Calculated properties

[mBEEF] Ca4PNBr2 (space group P2/m, #10): mean atomic volume = 24.6 A^3/atom
[r²SCAN] LaPtGaN (space group P4/nmm, #129): resistivity ρ at 300 K = 31.6 uOhm cm